With r²SCAN+rVV10, we obtain for Fe substituting for Ni (site 4 of 5) in PtNi7Ge8 (space group Cm) (1 in 14) a density of states within about 0.4 eV of the Fermi level of 0.303 states/eV per atom.
With mBJ, we obtain for scheelite-type BaWO4 (space group I41/a) a theoretical widest gap near the Fermi level of 5.709 eV and a theoretical gap between filled and empty levels of 5.709 eV.
With DFT (LDA), we obtain for a MgSc4PdCu2(11-20) slab (space group R-3m, no. 166) (thickness t = 11.7 Å) a work function of 3.11 eV.
With DFT-PBEsol, we obtain for a Ge_Al center in CaNbIr2Al (space group I-4m2, no. 119) (1 of 5 replaced) a substitution energy of 0.42 eV.
Calculations on Ti8Ta (space group I4/mmm, no. 139) with MACE-MPA-0 (machine-learned potential) (remark: doubtful: it relaxed to a cell whose proportions differ from the given one's by over 8%) yield a volume of 17.3 Å³/atom.
Calculations on Ba2CaRuFe2O9 (space group P-3m1, no. 164) with DFT-r2SCAN yield a magnetic moment of 0.78 μB/atom.
With DFT-PBEsol, we obtain for a PdNi3B2(110) slab (space group Fmm2, no. 42) (thickness t = 3.7 Å) (remark: doubtful: the cells may differ in a second way, such as a distortion that only some of them made, so their differences needn't come from the stated change) a surface energy of 2.10 J/m2.
Calculations on Hf2VC3 (space group I4/mmm, no. 139) with PBEsol+DMFT yield a largest lasting moment of a d shell in the paramagnet of 0.182 μB, a largest instantaneous moment of a d shell of 1.745 μB and a mass enhancement of the quasiparticles of 1.141.
With BEEF-vdW, we obtain for a neutral Li_Ir center in LiNbIrAl (space group F-43m, no. 216) (relative to the pure elements, supercell of 32 atoms) a formation energy of 4.63 eV.
With DFT-HSE06, we obtain for an IrPTe(001) slab (space group P2_13, no. 198) (thickness t = 9.0 Å) an electron affinity of 4.48 eV.
With DFT-r2SCAN, we obtain for the (100) surface of LaPdNiGe2 (space group P4/nmm) (8.4 Å film) a density of states within about 0.2 eV of the Fermi level of 0.449 states/eV per atom.
With vdW-DF, we obtain for a neutral Va_Ti center (site 2 of 2) in ZrTi2VN4 (space group F222, no. 22) (relative to the pure elements, supercell of 32 atoms) (remark: doubtful: it includes the strain energy of another functional's geometry) a formation energy of 2.42 eV.
With DFT-HSE06, we obtain for orthorhombic perovskite YGaO3 a theoretical smallest direct gap of 5.830 eV.
Calculations on a neutral Va_Nb center (site 1 of 5) in TaNb7AsP7 (space group P2, no. 3) (relative to the pure elements, supercell of 32 atoms) with DFT-HSE06 (remark: doubtful: it includes the strain energy of another functional's geometry) yield a formation energy of 5.33 eV.
With DFT-r2SCAN, we obtain for BeZnS2 (space group Cm) a volume of 17.0 Å³/atom.
With DFT-HSE06, we obtain for a Li4SrBi2(11-20) slab (space group R-3m, no. 166) (thickness t = 11.9 Å) a theoretical smallest direct gap of 1.109 eV.
With DFT-HSE06, we obtain for the (001) surface of VW2 (space group I4/mmm) (13.9 Å film) a density of states within about 0.2 eV of the Fermi level of 0.786 states/eV per atom.
With DFT (LDA), we obtain for a (100)-oriented film of Mg4CuZn (approx. thickness 13 Å, Ca instead of the outermost Mg) a density of states within about 0.2 eV of the Fermi level of 0.513 states/eV per atom.
With DFT-HSE06, we obtain for a Rb2LiIrH6(11-20) slab (space group P-3m1, no. 164) (thickness t = 11.8 Å) a theoretical smallest direct gap of 3.376 eV.
With r²SCAN+D3(BJ)-ATM, we obtain for an In_Sn center in SrAg2SnS3Se (space group P1, no. 1) (1 of 4 replaced) (remark: doubtful: it includes the strain energy of another functional's geometry) a substitution energy of -0.45 eV.
Calculations on Mg3Zn2SSe4 (space group C2, no. 5) with PET-MAD-S 1.6 (machine-learned potential) yield a transverse speed of sound in a polycrystal of 2.425 km/s and an elastic Debye temperature of 279.9 K.
With MS0, we obtain for a two-dimensional crystal of Ga2SnI6 (space group R3, no. 146) (1L nanosheet) (remark: doubtful: it includes the strain energy of another functional's geometry) a formation energy of -0.59 eV/atom.
With DFT (LDA), we obtain for Hg2Zn8S2Te7Se (space group C2, no. 5) a hole mass (harmonic mean over directions) of 0.148 m_e and an energy of mixing from HgZn4SSe4 and HgZn4STe4 in the I-4m2 structure of 7.801 meV/atom.
With r²SCAN+SOC, we obtain for a La3Pd2Au3(010) slab (space group Cmcm, no. 63) (thickness t = 10.5 Å) a density of states within about 0.2 eV of the Fermi level of 0.721 states/eV per atom.